DFT results

Compound & Case & Theory & Remark & Lower limit of log10 of the uptake rate on Cu(111) over that on SiO2 (150 °C) & Lower limit of log10 of the uptake rate on Cu(111) over that on SiO2 (250 °C) & Upper limit of log10 of the uptake rate on Cu(111) over that on SiO2 (150 °C) & Upper limit of log10 of the uptake rate on Cu(111) over that on SiO2 (250 °C) \\
\hline
bare Cu(111) versus amorphous SiO2 with 4.1 OH per nm² & initial uptake of HfCl4 after the inhibitor (dimethylamino)trimethylsilane (100 Pa; a full layer wherever it stays), precursor at 10 Pa & transition-state theory on optB88-vdW//r2SCAN+rVV10 (no better than guessing on published processes) & r2SCAN+rVV10 missed its lab check on sticking probabilities; first steps on ideal surfaces, not a film's selectivity; one patch of a glass that a learned potential made; the limits are for a further step that takes 1 s or no time; the slab has a lower form; this approach missed its lab check on selectivity; uptake on SiO2 may be too high & 4.6 & 1.6 & 12.7 & 11.2 \\